With BEEF-vdW, we obtain for orthorhombic Bi$_2$TeO$_6$ (No. 41) (-1.5% isotropic strain within the (001) plane) a calculated band gap of 1.7 eV.
Calculations on rhombohedral LuBiC$_3$N$_6$ (No. 146) with DD-RSH-CAM yield a calculated band gap of 4.6 eV.
With HSE06 hybrid DFT, we obtain for monoclinic Mg$_2$GaSbN$_4$ (No. 6) a calculated band gap of 1.8 eV.
With WC, we obtain for hexagonal hafnium cobalt sulfide (Hf$_6$CoS$_2$) (No. 189) a calculated band gap of 0.0 eV.